{"compound": "VMnRuCo", "space_group": "F-43m", "system": "(110) surface, 4.1 Å film", "method": "r2SCAN", "remark": "doubtful", "total magnetic moment per atom [Bohr magnetons per atom]": 1.1}
{"compound": "(110)-oriented Co1 Cu1 Ni2 surface", "space_group": "#123", "system": "3.5 Å thick", "method": "PBEsol+SOC", "mean density of states in a window of roughly ±0.2 eV centred on EF [states/eV per atom]": 1.231, "maximum atom-resolved spin moment [μB]": 1.848, "largest magnitude of the atomic orbital moment μL [μB]": 0.098}
{"compound": "(010)-oriented Ca2 O4 Zr1 surface", "space_group": "#55", "system": "4.9 Å thick", "method": "PBEsol", "surface energy per unit area [J/m2]": 1.2}
{"compound": "O8 Ti1 Zr3", "space_group": "#215", "system": "N-on-O substitution (N_O) (4-fold site), 3.12% N doping", "method": "PBEsol", "total spin moment ms of the cell [μB]": 1, "maximum atom-resolved spin moment [μB]": 0.395}
{"compound": "Ag1 Ge2 Hf1", "space_group": "#129", "method": "AM05", "computed Eg [eV]": 0.0}
{"compound": "Ag1 Cd1 In1 Mg1 S4", "space_group": "#8", "method": "rVV10", "remark": "doubtful: it includes the strain energy of another functional's geometry", "formation energy [eV atom⁻¹]": -0.8}
{"compound": "K4MgCdSn2", "space_group": "P-6m2", "method": "PET-MAD-S 1.6 (machine-learned potential)", "G_VRH [GPa]": 12.08, "Young's modulus (Voigt–Reuss–Hill average) [GPa]": 28.35, "C11 [GPa]": 41.61, "C12 [GPa]": 8.67, "C13 [GPa]": 7.19, "C33 [GPa]": 15.36}
{"compound": "Mn4 Mo1 V1", "space_group": "#216", "system": "neutral vacancy on the vanadium sublattice (v_V), 24 atoms/cell", "method": "HSE06", "mean density of states in a window of roughly ±0.4 eV centred on EF [states/eV per atom]": 0.819}